First-principles data

CdMg7S6Se2 (P3m1), (0001) plane strained biaxially by +3%, remaining dimensions unchanged
functional: MS0
m_h* (harmonic average over directions): 0.742 m₀

Cs3Cl2Br (P-6m2), -0.8% strain applied along the [0001] axis
functional: PBEsol
remark: doubtful
m_h* (harmonic average over directions): 4.212 m₀

Ga4C2SSe (I-4)
functional: r2SCAN
m_h* (harmonic average over directions): 0.304 m₀
Hill shear modulus: 67.54 GPa
Young's modulus E in the Hill approximation: 168.0 GPa
C11: 174.9 GPa
C12: 72.11 GPa

Rb2Ag2SnSe4 (C222)
functional: PBEsol
m_h* (harmonic average over directions): 0.287 m₀
optical transition energy (median): 4.435 eV